At the r²SCAN level, a neutral H interstitial in FeNi7 (I4/mmm) (32-atom cell) shows a DOS within ~0.4 eV of E_F of 0.846 states/eV per atom, a net spin magnetisation per cell of 30.61 μB and a maximum site-projected spin moment of 3.081 μB.

At the HSE06 level, cubic MnHg3Se4 (manganese mercury selenide) (P-43m) shows a maximum site-projected spin moment of 4.477 μB.

According to r2SCAN+D3(BJ), a magnesium atom occupying a silver lattice site in trigonal Y-Ag-Al compound YAgAl (P3m1) (1 in 18) has a DOS within ~0.4 eV of E_F of 0.506 states/eV per atom.

According to HSE06, a ruthenium atom occupying a germanium lattice site in orthorhombic perovskite zinc metagermanate (1 in 8) has a theoretical width of the largest electronic gap close to E_F of 2.119 eV, a theoretical electronic gap between occupied and empty levels of 2.119 eV and a net spin magnetisation per cell of 2 μB.

According to PET-MAD-S 1.6 (machine-learned potential), triclinic ordered Mg0.8Zn0.2S0.2Se0.8 (P1) has a B_0 of 52 GPa.

According to RS-DDH, Pb substituting for Ag in Rb2AgBr3 (Pnma) (1 in 8) has a theoretical electronic gap between occupied and empty levels of 2.814 eV, a net spin magnetisation per cell of 1 μB and a maximum site-projected spin moment of 0.319 μB.

When LiNbO3 (R3c) is measured, the C44 is 60 GPa (single crystal, constant field), the Poisson's ratio is 0.261 (trigonal, single crystal, 298 K, Hill average of single-crystal constants, adiabatic, ultrasonic pulse), the longitudinal speed of sound is 6.57 km/s (acoustic velocity for backward Brillouin scattering), the transverse speed of sound is 3.6 km/s (single crystal, quasi-shear wave, about 5 deg from Z axis in Y-Z plane) and the Debye temperature is 503 K (diffraction, niobium-rich crystal, X-ray Debye-Waller factor). At the vdW-DF-cx level, rhombohedral lithium metaniobate (R3c) shows an elastic tensor component C44 of 52.23 GPa, a Hill-averaged Poisson ratio of 0.278, a speed of sound (longitudinal, polycrystalline) of 6.534 km s⁻¹, a speed of sound (shear waves, polycrystal) of 3.624 km s⁻¹ and a θ_D from elastic constants of 545.5 K.

At the r²SCAN level, trigonal Sc3Ag4Ge2 (scandium silver germanide) (P31m) shows a DOS within ~0.4 eV of E_F of 0.441 states/eV per atom.

At the PBEsol level, tetragonal KAuTe2 (potassium gold telluride) (P4/mbm) shows a ΔH_f of -0.47 eV per atom.

According to WC, orthorhombic La2Rh4GaAs3 (lanthanum rhodium gallium arsenide) (C222) has a DOS within ~0.4 eV of E_F of 0.666 states/eV per atom.

At the rev-vdW-DF2 level, a two-dimensional structure of monoclinic In2Ga4Te3Se3 (Cm) (1 layer) shows an electron band mass of 0.26 m0.

According to AM05, a neutral O interstitial in Mg4AuSn (R-3m) (24-atom cell) has a DOS within ~0.4 eV of E_F of 0.378 states/eV per atom.

At the HISS level, the (11-20) rhombohedral ordered In0.2Ga0.8P surface (R3m) (3.9 Å film) shows an ionisation energy of 6.32 eV.

At the r2SCAN+D3(BJ)-ATM level, a neutral vacant selenium site (site 2 of 2) in trigonal MgCd5Se2Te4 (P3m1) (36-atom cell) shows a theoretical width of the largest electronic gap close to E_F of 1.157 eV and a theoretical electronic gap between occupied and empty levels of 1.157 eV.

At the PBEsol level, orthorhombic Hf2MoPtSi2 (hafnium molybdenum platinum silicide) (Pmn21) shows a ΔH_f of -0.89 eV per atom.

At the LC-ωPBE level, a sodium atom occupying a barium lattice site in triclinic Ba2LaRuO6 (barium lanthanum ruthenium oxide) (P-1) (1 in 6) (remark: not the ground state; doubtful) shows a theoretical width of the largest electronic gap close to E_F of 5.300 eV.

At the PBEsol level, monoclinic BaMnAs2O8 (C2/m) (remark: not the ground state) shows a maximum site-projected spin moment of 2.462 μB.

According to PBEsol, orthorhombic Y7Ni2Te2 (yttrium nickel telluride) (Imm2) has a DOS within ~0.4 eV of E_F of 0.912 states/eV per atom.

According to r²SCAN, tetragonal Pb3SnS2Se2 (P4/mmm) has a mean atomic volume of 27.5 Å³/atom.

At the PBEsol level, the (110) L21 TiFe2Al surface (8.1 Å film) shows a surface energy per unit area of 2.72 J/m2.

In experiments on undoped SiC (2H, P63mc), the band gap is 3.2 eV. According to HSE06, a germanium atom occupying a silicon lattice site in 2H-carborundum (P63mc) (1 in 24) has a theoretical width of the largest electronic gap close to E_F of 3.189 eV and a theoretical electronic gap between occupied and empty levels of 3.189 eV.

According to HSE06, a substitutional antimony atom in bcc gold (1 in 32) has a DOS within ~0.4 eV of E_F of 0.255 states/eV per atom.

At the MS-PBEl level, tetragonal Cr-Fe-Pd compound CrFePd6 (P4/mmm) shows a DOS within ~0.4 eV of E_F of 0.993 states/eV per atom, a spin polarization near E_F of 17.95 % and a maximum site-projected spin moment of 3.497 μB.

At the MS-B86bl level, a sheet of InAt3 (C2/m) (1 layer) shows a CBM depth below vacuum of 4.13 eV.